Formula & Symmetry & Theory & Mean atomic volume [Å3/atom] \\
\hline
ordered ZnTe0.5S0.5 & #115 & PBE & 24.6 \\